In₈Au₂Pt₃ [Cmmm] was studied in r²SCAN, where its volume equals 21 Å³/atom.
Within r²SCAN+U, NiCdHgF₆ [P3̄1c] is found to have an energy of formation of -2.1 eV/atom.